Computed values

formula, space group, theory, remark, E_f [eV atom⁻¹]
TaTiW₂, Fm-3m, DFT (LDA), -, -0.04
Sc₃Ru₂Si, P4/mmm, optPBE-vdW, -, -0.66
ScAgZn₂, Fm-3m, RPA@r²SCAN, -, -0.25
Hf2ZrCN2, I4mm, DFT-r2SCAN, -, -1.70
PdNiIn₃, P3m1, DFT-r2SCAN, -, -0.37
Ag₂In, Pmmn, DFT (LDA), -, -0.04
YInCu₂Te₄, P2/m, DFT-r2SCAN, -, -0.62
SrGaH₅, P2₁, rVV10, doubtful: it includes the strain energy of another functional's geometry, -0.29